DFT results

We ran PET-OMAD-S+D3(BJ) (machine-learned potential) on MgHg5SeTe5 [P3m1] (-1.5% [1-100] uniaxial strain) and found that its atomic volume is 31.9 Å^3/atom.